Calculated properties

## C16H14O6Zn [P2_1, no. 4]
r2SCAN+rVV10 results
average volume per atom: 8.9 Å3/atom

## RuPd2Pt2 [R-3m, no. 166]
r²SCAN results
ruthenium electric field gradient (V_zz): 2.04 ×10²¹ V/m²
η_Q(Ru): 0.00
abs(C_Q) for Ru: 22.7 MHz
highest Ru NQR frequency: 6.80 MHz
palladium electric field gradient (V_zz): 0.70 ×10²¹ V/m²
η_Q(Pd): 0.00

## NbOF3 [P212121]
r²SCAN results
Bader volume averaged over Nb sites: 9.0 Å³
Bader volume averaged over O sites: 14.7 Å³
Bader volume averaged over F sites: 14.3 Å³

## SnSbTe3 [P2_1/m, no. 11]
r2SCAN+rVV10 results
elastic constant C44: 10.8 GPa
elastic constant C55: 8.7 GPa
elastic constant C66: 11.7 GPa
elastic constant C15: -1.0 GPa
elastic constant C25: 2.5 GPa
elastic constant C35: 0.7 GPa

## ScZrS2 [R3m]
r²SCAN results
450 nm reflectance: 45 %
550 nm reflectance: 51 %
633 nm reflectance: 62 %
650 nm reflectance: 62 %

## Mg3NbPt4 [P4/mmm]
r²SCAN results
Bader volume averaged over Mg sites: 5.1 Å³
Bader volume averaged over Nb sites: 13.1 Å³
Bader volume averaged over Pt sites: 24.2 Å³

## kyawthuite (bismuth antimonate)
r2SCAN shifted to the HSE06 gap results
n (E ∥ b, λ = 589 nm): 2.16
n(589 nm) at 43° from c: 2.17
refractive index at 589 nm in a direction 28° from the a axis: 2.24

## Mg6AuBi2 [P-62m, no. 189]
r²SCAN results
Au 5d orbital occupancy per atom: 9.8
gold 5d band centre (filled states only, Fermi level at zero): -5.26 eV
Bi 6s orbital occupancy per atom: 1.9
bismuth 6s band centre (filled states only, Fermi level at zero): -11.17 eV
Bi 6p orbital occupancy per atom: 4.9
bismuth 6p band centre (filled states only, Fermi level at zero): -2.66 eV

## TaNb2Pd [Cmmm, no. 65]
r²SCAN results
nearest-neighbour Nb–Pd distance: 2.77 Å
shortest Ta–Ta bond length: 2.80 Å

## dimolybdenum nitride (Mo2N) [R-3m, no. 166]
r²SCAN results
average Mo Bader charge: 0.73 e
average N Bader charge: -1.45 e

## Na8UO6 [R-3]
r2SCAN+rVV10 results
bulk modulus divided by modulus of rigidity: 2.64
compressional wave velocity: 3.65 km/s
transverse sound velocity: 1.83 km/s
Debye sound velocity v_D: 2.05 km/s
Θ_D: 238 K
theoretical minimum κ_L: 0.62 W m⁻¹ K⁻¹

## HfZr2Ir2CuAl3 [Amm2]
r²SCAN results
unscreened intraband plasma energy: 3.50 eV
minimum Drude plasma frequency over polarization directions: 1.28 eV
position of the lowest plasmon resonance: 16.96 eV
−ε_1/ε_2 at 633 nm: 0.02
solar absorptance of an opaque sample: 41 %
fraction of daylight transmitted by a 10-nm-thick film: 20 %

## C36H42Cr [C2, no. 5]
r2SCAN+rVV10 results
elastic constant C11: 21.4 GPa
elastic constant C12: 6.2 GPa
elastic constant C13: 3.8 GPa
elastic constant C22: 15.3 GPa
elastic constant C23: 9.9 GPa
elastic constant C33: 21.0 GPa

## NpFe4Al8 [I4/mmm]
r²SCAN results
magnetic polarization J: 0.22 T
spin polarisation at the Fermi level: -1 %

## CaSnVF6 [P-31c, no. 163]
r2SCAN+U results
density of states effective mass for electrons: 0.55 m_e
effective density of states at the conduction band edge at 300 K: 1e+19 per cm³
gap to the next-higher conduction band in the same spin channel: 0.98 eV
spin splitting between the conduction band edges: 0.10 eV
valence band DOS mass: 22 m_e
valence band effective density of states N_v at 300 K: 2.6e+21 per cm³

## Ga2TeSeS [Cc, no. 9]
r2SCAN+rVV10 results
E_f: -0.60 eV per atom